{"formula": "a-InGaZnO (In:Ga:Zn = 5:1:6)", "case": "O vacancy holding one H (charge +1)", "xc": "DFT-r2SCAN", "remark": "not checked against measurements; a learned potential made the glass; with the core hole its sign may differ; some sites include a lasting rearrangement of the glass", "1σ spread of the initial-state O 1s core-level shift over 21 defect sites, each averaged over all O within 4 Å of the defect, referenced to the same atoms without the defect [eV]": 0.07}